DFT results

Y2In3PaTe6 [C2/m] / r2SCAN+rVV10 / magnetization M 0.0 Bohr magnetons per atom